1. Sr₂Cu₂Ga [Immm, No. 71]: r2SCAN states at the Fermi level 0.59 per eV per atom